| compound | case | functional | remark | base-10 logarithm of the forward reaction rate (s⁻¹ per vacant site) for the gaseous reactant at 1 Torr and 100 °C | base-10 logarithm of the forward reaction rate (s⁻¹ per vacant site) for the gaseous reactant at 1 Torr and 200 °C | base-10 logarithm of the forward reaction rate (s⁻¹ per vacant site) for the gaseous reactant at 1 Torr and 300 °C | base-10 logarithm of the forward reaction rate (s⁻¹ per vacant site) for the gaseous reactant at 1 Torr and 400 °C | log_10 k(100 °C) for barrier crossing by the adsorbed reactant (k in s⁻¹) | log_10 k(200 °C) for barrier crossing by the adsorbed reactant (k in s⁻¹) |
|---|---|---|---|---|---|---|---|---|---|
| α-cristobalite SiO2(101) slab with 4.9 single Si–OH groups per square nanometer of surface | reaction O-Si(OH)(OEt)2* + H2O → O-Si(OH)2(OEt)* + EtOH (co-reactant's ligand exchange; following O-H* + Si(OEt)4 → O-Si(OEt)3* + EtOH and then O-Si(OEt)3* + H2O → O-Si(OH)(OEt)2* + EtOH; the grafted Si is bonded to one O of the surface), A_cell = 1.63 nm² | transition-state theory on r²SCAN+rVV10 | this method missed its lab check on barriers; a higher saddle may lie on the way | -4.1 | -3.0 | -2.3 | -1.8 | -3.1 | 0.0 |